Crystal, Symmetry, Case, Functional, Remark, Result, lab value
stannite copper cadmium germanium selenide, I-42m, -, PBE0, -, theoretical energy gap 1.56 eV, "band gap 1.2 eV (α, stannite type)"
Nb5V5Cr2 intermetallic, Pmma, superlattice with a 2 + 2 repeat, DFT (r2SCAN), -, theoretical energy gap 0.00 eV, -
Ba4Sb2Sn2AsP, P-1, superlattice with a 2 + 2 repeat, r2SCAN0, "doubtful: differences from other cells or methods may come from unequal k-meshes, smearings or other settings", theoretical energy gap 0.84 eV, -
MgHfZrIn intermetallic, Pmmm, superlattice with a 2 + 2 repeat, DFT (r2SCAN), -, cell volume per atom 21.5 Å3/atom, -
LaScPd2InGa, P2/m, 1 + 1 superlattice, vdW-DF2, -, theoretical energy gap 0.00 eV, -
Hf4Cr2ZnCd intermetallic, Pmmm, superlattice with a 1 + 1 repeat, hybrid DFT (HSE06), -, N(E) within ~0.4 eV of EF 0.599 states/eV per atom, -
HfNbS2Te2, P3m1, -, r2SCAN+rVV10, -, B0 34 GPa, -
W6SnPb, Pm-3, 1 + 1 superlattice, DFT (PBEsol), -, cell volume per atom 16.7 Å3/atom, -
YAuCd intermetallic, P4/mmm, -, LAK, -, N(E) within ~0.4 eV of EF 0.402 states/eV per atom, -
CoGe2, I4/mcm, -, hybrid DFT (HSE06), doubtful: it includes the strain energy of another functional's geometry, heat of formation 0.10 eV/atom, -
niobium platinum germanide NbPtGe, Pnma, -, DFT (PBEsol), -, heat of formation -0.59 eV/atom, -
Sc2NiPd intermetallic, P4/mmm, superlattice with a 1 + 1 repeat, DFT (r2SCAN), -, theoretical energy gap 0.00 eV, -